Computed values

When the silicon-magnesium pair (SiGa–MgGa) in 3C-gallium phosphide (charge 0, Cs symmetry, local vibrational mode: the highest of 4 found about its light atoms, mainly a stretch of P-Si) is calculated with r2SCAN, the Δω_harm (²⁸Si→³⁰Si at defect Si) is -9.1 cm^-1.
When a C atom (bonded to 3 H and N) of intact adsorbed MeNH2 on Ir(111) with one fcc-bound O atom per four top-layer Ir atoms (2×2 periodicity) (adsorption density 0.98 nm⁻²) is calculated with r²SCAN ΔSCF on r²SCAN+rVV10 geometries (remark: its lab check passed, but had no case like this), the C 1s binding energy (referenced to the Fermi level, calibrated to one measured line) is 285.49 eV.